| Compound | Symmetry | Method | Remark | Energy relative to the C222 structure [meV/atom] |
|---|---|---|---|---|
| SiSn | Pm-3m | revTPSS | doubtful: it includes the strain energy of another functional's geometry | 114.0 |